With HISS, we obtain for EuZnSi (P63/mmc) (remark: without LO-TO splitting) a top optical phonon of 306 cm⁻¹. With DFT (PBEsol), we obtain for LaAuZnAl2 (I-4m2, no. 119) a density of states within about 0.2 eV of the Fermi level of 0.409 states/eV per atom, a Drude plasma energy (mean over directions) of 5.219 eV, a Drude plasma energy (in the basal plane) of 5.050 eV, a Drude plasma energy (along c) of 5.542 eV, a resistivity times mean free path, ρλ (mean over directions) of 13.96 10⁻¹⁶ Ω m² and a resistivity times mean free path, ρλ (in the basal plane) of 15.24 10⁻¹⁶ Ω m². With DFT (PBEsol), we obtain for ordered Mg0.75Zn0.25O (Cmmm, no. 65) (biaxially strained by +1% in the (001) plane) (remark: without LO-TO splitting) a top optical phonon of 546 cm⁻¹. Calculations on ZrMoGe2Sb2 (P4mm, no. 99) with DFT (r2SCAN) yield a volume of 20 Å³ per atom.